Simulation summary

CS$_2$ (carbon disulfide) in #167 / rVV10 / atomic volume: 25.2 Å^3/atom
CuIn3Sb2Te2 in P-4m2 / HISS / atomic volume: 32.3 Å^3/atom